Simulation summary

| Formula | Space group | Case | Functional | Remark | Surface energy per unit area [J/m2] |
|---|---|---|---|---|---|
| ScZrTaO6 | P42nm | (100) facet, 7.2 Å film | TM | doubtful: it includes the strain energy of another functional's geometry | 1.4 |